Simulation summary

At the r2SCAN meta-GGA level, Gd2Ti4O11 in C2/c (at 300 K) shows a frequency below which heat is carried (50%) of 53 cm-1 and a frequency below which heat is carried (90%) of 221 cm-1.
According to r2SCAN meta-GGA, YAlO3 in Pnma (at 300 K) has a frequency below which heat is carried (50%) of 84 cm-1 and a frequency below which heat is carried (90%) of 333 cm-1.
According to r2SCAN meta-GGA, InHfTaO6 in P-31c (at 600 K) has a frequency below which heat is carried (50%) of 51 cm-1 and a frequency below which heat is carried (90%) of 197 cm-1.
According to r2SCAN+rVV10, ordered ZnTe0.5Se0.5 in I-42d (at 300 K) has a frequency below which heat is carried (50%) of 41 cm-1 and a frequency below which heat is carried (90%) of 92 cm-1.
At the r2SCAN meta-GGA level, BiTaO4 in Pnna (at 300 K) shows a frequency below which heat is carried (50%) of 56 cm-1 and a frequency below which heat is carried (90%) of 273 cm-1.
According to r2SCAN meta-GGA, RbCuGaF6 in C2 (at 300 K) has a frequency below which heat is carried (50%) of 41 cm-1 and a frequency below which heat is carried (90%) of 156 cm-1.
At the r2SCAN meta-GGA level, Sr2GdRuO6 in P21/c (at 300 K) shows a frequency below which heat is carried (50%) of 56 cm-1 and a frequency below which heat is carried (90%) of 157 cm-1.
At the r2SCAN meta-GGA level, Ba2Hf3O8 in C2/m (at 300 K) shows a frequency below which heat is carried (50%) of 46 cm-1 and a frequency below which heat is carried (90%) of 133 cm-1.